Simulation summary

rVV10 predicts that LaYO2Te in I4mm (remark: doubtful: it includes the strain energy of another functional's geometry) has a formation energy of -3.12 eV atom⁻¹.
HISS gives Hf7Ta in Im-3m (remark: doubtful: the cell and its end members may not have kept one structure) an enthalpy of mixing ΔH<sub>mix</sub> with respect to pure Im-3m tantalum and Im-3m hafnium of 52.31 meV/atom.
r2SCAN+rVV10 predicts that the (10-10) NiCu<sub>2</sub>Zn<sub>3</sub> surface in P-3m1 (7.1 Å film) has a surface energy σ of 1.78 J/m^2.
r²SCAN predicts that the (101) TaPd<sub>5</sub>Al<sub>4</sub> surface in P4/mmm (5.8 Å film) has a D(E) averaged from about 0.2 eV below to about 0.2 eV above E<sub>F</sub> of 0.513 states/eV per atom.
r2SCAN+rVV10 predicts that Al replacing Ge (site 2 of 3) in Ge<sub>3</sub>Sb<sub>2</sub>SeTe<sub>5</sub> in P1 (1 in 9) has a cell parameter a of 4.144 Å, a unit-cell edge length b of 4.145 Å, a cell length c of 21.24 Å, a mean dopant–neighbour distance over the 3 closest atoms of 2.721 Å and a ΔV<sub>atom</sub>/V<sub>atom</sub> of -0.695 %.
PBEsol predicts that the (010) UReB<sub>4</sub> surface in Cmmm (13.9 Å film) has a D(E) averaged from about 0.2 eV below to about 0.2 eV above E<sub>F</sub> of 0.695 states/eV per atom.
r2SCAN+D3(BJ) gives the (110) surface of lithium cadmium borate (LiCdBO<sub>3</sub>) in P-1 (4.4 Å film) a CBM depth below vacuum of 2.62 eV.
PET-OMat-S (machine-learned potential) predicts that Zn replacing Ge in germanium(IV) selenide (GeSe<sub>2</sub>) in I-42d (1 in 10) has a substitution energy E<sub>sub</sub> of 0.94 eV.